- an isolated pair of neutral Br and Pt atoms, lowest electronic state found: scalar-relativistic r2SCAN E$_{HOMO}$ at R = 1.4 Å -5.06 eV, E$_{HOMO}$ at R = 1.5 Å -5.08 eV, E$_{HOMO}$ at R = 1.6 Å -5.16 eV, E$_{HOMO}$ at R = 1.8 Å -5.41 eV, E$_{HOMO}$ at R = 2 Å -5.68 eV, E$_{HOMO}$ at R = 2.2 Å -5.94 eV
- *CH$_{3}$I → *CH$_{3}$ + *I over Ru(0001): harmonic transition-state theory on RPBE//rev-vdW-DF2 log10(k$_{f}$/s⁻¹) at 200 °C 7.1, log10(k$_{f}$/s⁻¹) at 300 °C 8.0, log10(k$_{f}$/s⁻¹) at 400 °C 8.6, log10 of the reverse reaction rate per site in s⁻¹ at unit coverages and 300 °C -5.6, log10 of the reactive sticking probability at 300 °C -3.5